Calculated properties

compound; symmetry; case; theory; remark; result
SrNiGa3; I4mm; (100) surface, 6.4 Å film; HSE06; -; work function Φ 3.60 eV
Bi2CsRbS4; C2; -; mBEEF; doubtful: it includes the strain energy of another functional's geometry; ΔH_f -0.84 eV atom⁻¹